| compound | symmetry | case | functional | remark | result |
|---|---|---|---|---|---|
| fluorinated monoclinic HfO2(-111) with 18.3 × 10¹⁴ F atoms/cm² | - | recoil ejection of HfF5 from the surface, 11.4 eV recoil along the outward surface normal applied to HfF5 as a unit, bridging ligands included, 3 Hf-O and 7 F-Hf surface bonds, Hf 1.78 Å beneath the topmost atom, 1.31 nm² supercell, T = 0 K, single MD trajectory, fragment taken as the kicked atoms with any ligands carried along, less any that detached | r²SCAN molecular dynamics | may be off, as the trajectory didn't conserve energy well | restoring force acting on the outgoing fragment, t = 312.92 fs -0.14 eV/Å; restoring force acting on the outgoing fragment, t = 399.1 fs -0.14 eV/Å; restoring force acting on the outgoing fragment, t = 477.1 fs 0.08 eV/Å; restoring force acting on the outgoing fragment, t = 558.1 fs -0.03 eV/Å |
| elementary step MoO2Cl2* → MoO2Cl* + Cl* on Al-covered Mo(110) with 14.3 preadsorbed Al atoms per nm² | - | 1.12 nm² surface supercell | harmonic transition-state theory on RPBE//rev-vdW-DF2 | may be too fast, as any rise to the separated fragments isn't counted | log10 of the reaction probability per gas-surface collision at 300 °C 0.0 |
| sinoite (disilicon dinitride oxide) | - | Al–B complex (Al_Si–B_Si), charge 0, spin 1, about C1 symmetry, nucleus: B with 1 O at 1.44 Å and 3 N at 1.54 to 1.66 Å, part of the defect, 1.58 Å from the atom with the most spin | HSE | in a test radical the isotropic part was over 25% off the all-electron value | ¹¹B Fermi contact term A_iso -16.7 MHz; axial part b of the boron-11 hyperfine tensor (where A∥ = a + 2b) 1.03 MHz |
| additional Cl atom in a-Ti42Si8N50 | - | avg. over cells, w/o tunneling | RPBE + harmonic transition-state theory on rescaled r²SCAN geometries and vibrations | not checked against measurements; a most stable site has a host atom moved to another place, and a lower one may have been missed; the glass itself settled at a site, which makes this unsure; a site's energy may be too low, if the glass itself settled; the glass itself settled at a saddle, which makes this unsure; mostly host atoms move at a saddle, so the prefactor is poor; for H in metallic glasses such barriers are mostly above the measured ones; a learned potential made the glass; may be off by several orders of magnitude | common logarithm of the diffusion coefficient D (m² s⁻¹) at 25 °C -67.6; common logarithm of the diffusion coefficient D (m² s⁻¹) at 100 °C -55.4; common logarithm of the diffusion coefficient D (m² s⁻¹) at 400 °C -33.8 |
| β-gallium sesquioxide | C2/m, no. 12 | Ca–Si complex (Ca_Ga–Si_Ga), charge 0, at a 6-fold site of Ga and a 4-fold site of Ga, C1 symmetry, local vibrational mode: the 2nd highest of 4 | r²SCAN | its lab check passed, but had no case like this | Δω_harm (²⁸Si→³⁰Si at defect Si) -10.5 cm^-1; ¹⁶O → ¹⁸O isotope shift of the harmonic frequency for an O atom 1.65 Å from the defect Si atom -15.9 cm^-1 |
| 4-atom Ni cluster on the clean buckled-dimer Si(100)-p(2×2) surface | - | prior to any reaction with the substrate | r²SCAN+rVV10 | this method missed its lab check; an atom lies within the surface; may include a change of the surface itself; the lowest form lies wholly beneath the top layer; rests on an intact structure that is metastable against reacting with the surface; the flat form may be barely stable, or a saddle; the flat form isn't level | flat-lying to heaped or upright conversion energy 1.73 eV |
| PtAl2 (platinum dialuminide) | Fm-3m, no. 225 | fluorite structure, (110)[1-10] shear, other stress components relaxed | r²SCAN | - | minimum phonon frequency over q-points commensurate with a small supercell at a shear strain of 10.5% (excluding acoustic modes at Γ, imaginary given as negative) 1.59 THz |
| wurtzite gallium mononitride | P6_3mc, no. 186 | interstitial Ru atom (Ru_i), charge +1, spin 1/2, about Cs symmetry, nucleus: Ru with 6 N at 2.21 to 2.50 Å and 6 Ga at 2.28 to 2.69 Å, part of the defect and with the most spin | r²SCAN on HSE06 geometries | this charge is never the stable one | spin density integrated over the atom's Voronoi cell 0.708 electrons |
| NbC | Fm-3m | Cr on Nb's site | r²SCAN | - | QTAIM atomic charge q(Cr) 1.38 e; magnetic moment on the Cr atom 2.38 μ_B; defect relaxation volume -3.1 Å3; minimum Cr-C distance 2.19 angstrom |
| O vacancy close to the GaAs(110)/HfO2 interface | - | 4.2 Å into the amorphous HfO2 from interface 1, the upper (110) face of GaAs against HfO2, at a site bonded to 4 hafnium atoms | r²SCAN | one site in one model; one charge is only metastable; the glass itself may hold the carrier; a lower electronic state wasn't relaxed; includes a wider rearrangement of the stack; the same calculation in HSE06 missed its lab check | (-1/-2) charge transition level above the VBM of GaAs 1.51 eV |
| amorphous gallium-zinc oxide (5:1 Ga:Zn) | - | Ga atom (bonded to 4 O; 3.28 Å from the defect) at an O vacancy (charge +2; the missing O was bonded to 3 Ga; nearest metals Ga at 1.8 Å, Ga at 1.9 Å, Ga at 2.6 Å, Ga at 3.2 Å and Ga at 3.3 Å) | r²SCAN | such values missed their lab check; a learned potential made the glass; includes a lasting rearrangement of the glass; the sign means little, as η is near 1 | C_Q (e²qQ/h) of ⁷¹Ga 14.6 MHz; η (EFG) 0.95 |
| rutile titanium(IV) oxide | P4_2/mnm, no. 136 | vanadium-for-Ti substitution, charge 0, spin 1/2, about C2v symmetry, nucleus: O with 1 V at 1.73 Å and 2 Ti at 2.11 to 2.12 Å, 1.73 Å from the atom with the most spin | r²SCAN on HSE06 geometries | its structure isn't quite that of the measured centre; in a test radical the isotropic part was over 25% off the all-electron value | a_iso(¹⁷O) 11.5 MHz; anisotropic ¹⁷O hyperfine coupling constant b (A∥ = a + 2b) 2.53 MHz |
| gaseous SbH2(NEt2) | - | name: (diethylamido)dihydridoantimony | binary-encounter-Bethe (BEB) theory on G0W0 levels//ωB97X-D3(BJ) | not checked against measurements | electron-impact TICS at 70 eV 20.0 Å²; electron-impact TICS at 100 eV 19.1 Å²; electron-impact TICS at 200 eV 14.7 Å²; electron-impact TICS at 500 eV 8.44 Å²; electron-impact TICS at 1000 eV 5.07 Å² |
| Cu (copper) | Fm-3m, no. 225 | (100) cleavage with Cr replacing Cu atoms at the fracture plane, 3.92 Cr atoms/nm² (1 per 4 primitive surface cells), charge-neutral supercell, cleaved between atomic layers 1.79 Å apart | r²SCAN+rVV10 on r²SCAN geometries | not checked against measurements | energy per unit cross-sectional area to cleave into two relaxed surfaces 3.97 J/m² |
| a-InGaZnO (In:Ga:Zn = 4:1:1) | - | O atom (bonded to 3 In and 1 Zn; 3.29 Å from the defect) at an O vacancy with one H 2.5 Å away (charge -1; as H on metal; the missing O was bonded to 4 In; the metals nearest to the vacant site are In at 1.9 Å, In at 2.0 Å, In at 2.0 Å, In at 2.4 Å and In at 3.7 Å) | HSE06 on r²SCAN geometries | such values missed their lab check; a learned potential made the glass; the structure isn't a minimum in HSE06; it may ionize in a larger cell; metals trap two of the electrons, and in HSE06 such forms are almost never as stable as charge +1; includes a lasting rearrangement of the glass | NQCC C_Q for ¹⁷O 3.10 MHz |
| gas-phase conversion of Ta(OH)2F3 to Ta(OH)3F2 via protonolysis by H2O with release of HF | - | - | transition-state theory with Eckart tunneling on ωB97M-V//ωB97X-D3(BJ) | this method missed its lab check on rates | log10 k_HPL at 100 °C (k in cm³/molecule/s) -15.7; log10 k_HPL at 200 °C (k in cm³/molecule/s) -14.9; log10 k_HPL at 300 °C (k in cm³/molecule/s) -14.5; log10 k_HPL at 400 °C (k in cm³/molecule/s) -14.1 |
| diffusion of the pair of substitutional Cl and a vacancy on Co sites along the Σ11 (113)[1-10] symmetric tilt grain boundary in fluorite CoSi2 | - | - | RPBE | not checked against measurements | defect segregation energy, E_seg, from the CoSi2 bulk to the boundary (negative for attraction) -2.14 eV |
| a-InGaZnO (In:Ga:Zn = 5:1:6) | - | O atom (bonded to 4 In at 2.02 to 2.58 Å), defect-free quenched configuration #6 | r²SCAN with semicore states | such values missed their lab check; a learned potential made the glass | NQCC C_Q for ¹⁷O 3.50 MHz |
| cyclo[C(CH3)(SiH2)CHCHCHCH]* → (MeCp)* + SiH2* on the Si-terminated ZrSi2(021) surface (axes c < a < b) | - | - | harmonic transition-state theory on RPBE//rev-vdW-DF2 | - | decadic logarithm of the forward rate coefficient in s⁻¹ at 200 °C 7.0; decadic logarithm of the forward rate coefficient in s⁻¹ at 300 °C 8.2; decadic logarithm of the forward rate coefficient in s⁻¹ at 400 °C 9.0; log10 of the reverse reaction rate per site in s⁻¹ at unit coverages and 300 °C 2.6 |
| monolayer GaSe supported by a polar CuBiP2Se6 monolayer | - | √3×√3-on-1×1 stacking rotated by 30°, strain put on the polar layer, its polarization switched from pointing away from GaSe to pointing toward it | rev-vdW-DF2 | not checked against measurements; sensitive to the choice of valence shells | ΔE/A -0.35 meV/Å^2 |
| low quartz (silicon(IV) oxide) | - | C–Cu complex (C_O–Cu_i), net spin moment: 1 μB for charge 0, 0 μB for charge -1, metastable defect configuration for charge 0 | HSE | one vibration describes it poorly; such values missed their lab check | Huang–Rhys factor in charge state 0, starting from the geometry of charge state -1 40; accepting-mode phonon energy ħΩ for charge state 0, along the 0/-1 configuration coordinate 27 meV; Huang–Rhys factor in charge state -1, starting from the geometry of charge state 0 37; accepting-mode phonon energy ħΩ for charge state -1, along the 0/-1 configuration coordinate 26 meV; emission linewidth at 0 K for electron capture by the 0 charge state 0.50 eV; photoluminescence linewidth at 0 K for recombination of a valence-band hole with the defect in charge state -1 0.49 eV |
| bare (110)-oriented InAs substrate | - | etch step *In + *AsH2 + HF(g) → *In-F + AsH3(g) (HF turning AsH2 into AsH3; once the site has reacted with 2 HF), 1.57 nm² supercell | r²SCAN+rVV10 | the saddle covers only a later part of the step | vibrational zero-point correction to ΔE‡ with respect to the pre-reaction adsorption complex -0.14 eV; zero-point energy difference, transition state minus isolated reactants -0.05 eV |
| α-quartz germanium(IV) oxide | P3_121, no. 152 | O vacancy defect (Vac_O), net spin moment: 1 μB for charge +1, 0 μB for charge 0, metastable defect configuration for charge 0 | DD-r²SCAN | one charge is never the lowest (negative U); such barriers missed their lab check, and real ones can be far lower | classical activation energy for electron capture at charge +1, from the CC diagram 0.35 eV; Marcus barrier for electron capture in charge state +1 0.30 eV; Marcus barrier for hole capture in charge state 0 2.23 eV |
| [Sn(C3H2O4)(OH)3(H2O)]− in water | - | octahedral, singlet, ligand bound by 2 carboxyl O; ligand, in any protonation state: malonate | ωB97M-V/SMD//B3LYP-D4 with 12 explicit outer waters | - | sum of IAO charges on the outer-shell water molecules -0.28 e |
| ZrSiO4 | I41/amd | vacancy of Zr, net spin 1 μB at charge +1 and 0 μB at charge 0 | r²SCAN | the spin is unsure; from an extrapolated curve; such values missed their lab check | reorganisation energy λ for q = +1, starting at the q = 0 equilibrium geometry 0.64 eV; Huang–Rhys factor in charge state +1, starting from the geometry of charge state 0 13 |
| hexagonal La2O3 | P-3m1 | Cr on La's site, charge -2, spin 5/2, about C1 symmetry, nucleus: Cr with 2 O at 2.03 Å, part of the defect and with the most spin | DD-PBE0 on HSE06 geometries | this charge is never the stable one; the ground state is unsure | spin density integrated over the atom's Voronoi cell 4.426 electrons |
| Ta at the Σ5 (210)[001] symmetric tilt grain boundary in bcc W | - | substituting for W 1.6 Å from the boundary plane, one solute atom per 0.90 nm² | r²SCAN | this method missed its lab check | impurity segregation energy with respect to the substitutional position in bulk W (negative = attractive) -0.25 eV |
| carbon-doped oxide (SiCOH) with one CH3 for every three Si (amorphous Si30C10O55H30 model) | - | reaction Si-CH3 + H2S → Si-SH + CH4 of one molecule with one Si-CH3 bond, cleavage product of one typical scissile bond (1.84 Å), from attack at Si bearing 3 O and 1 C, leaving-group C attached to 3 H and 1 Si at 110°, 111° and 111° to the original bond | r²SCAN+rVV10 | the glass is a bond-switching model | d(Si–S) between the attacked atom and the S from the molecule 2.12 angstrom |
| w-aluminium nitride | - | Zr–N complex (Zr_Al–N_i), charge -1, spin 1/2, about C1 symmetry, nucleus: N with 3 Al at 1.76 to 2.00 Å and 1 Zr at 2.05 Å, part of the defect, 2.06 Å from the atom with the most spin | r²SCAN on HSE06 geometries | this charge is never the stable one | ¹⁴N NQCC 2.00 MHz; spin density integrated over the atom's Voronoi cell 0.393 electrons |
| surface obtained by adding 7.9 Cl atoms per nm² to bare Ru(0001) | - | recoil ejection of RuCl from the surface, kick along the outward normal to the group fragment of 1 Ru and 1 Cl as a whole with ligands that it shared with its neighbours, which has 9 Ru-Ru, 2 Ru-Cl and 2 Cl-Ru bonds to the surface and whose Ru lies 2.09 Å below the highest atom, 0.76 nm² cell at 0 K, one trajectory after a recoil of 10.08 eV | r²SCAN molecular dynamics | - | rise of the fragment of 1 Ru and 1 Cl (at 129.54 fs) 3.54 Å; rise of the fragment of 1 Ru and 1 Cl (at 154.46 fs) 4.01 Å; rise of the fragment of 1 Ru and 1 Cl (at 183.98 fs) 4.50 Å; rise of the fragment of 1 Ru and 1 Cl (at 218.86 fs) 5.00 Å; rise of the fragment of 1 Ru and 1 Cl (at 263.52 fs) 5.53 Å |
| HfZrO4 (hafnium zirconate) | Pc, no. 7 | C–Y complex (C_O–Y_Hf), polar orthorhombic phase, Hf and Zr in alternate (001) planes, charge 0, spin 1/2, on the O site with 2 Hf and 2 Zr at a mean 2.19 Å, about C1 symmetry, nucleus: O with 2 Zr at 1.99 to 2.15 Å and 1 Y at 2.25 Å, 2.62 Å from the atom with the most spin | DD-PBE0 on HSE06 geometries | this charge is never the stable one | a_iso(¹⁷O) -16.8 MHz; anisotropic ¹⁷O hyperfine coupling constant b (A∥ = a + 2b) -5.27 MHz; spin density integrated over the atom's Voronoi cell 0.036 electrons |
| H_i in a-InGaSnZnO (In:Ga:Sn:Zn = 2:1:1:2) | - | In–H–In bridge in charge state -1, bonds of 1.83 and 1.99 Å, min. H···O separation 2.44 Å | r²SCAN | a learned potential made the glass; this method's wavenumbers just missed their lab check | harmonic ν_max of H 1511 cm^-1; net charge on H by Bader partitioning -0.44 e |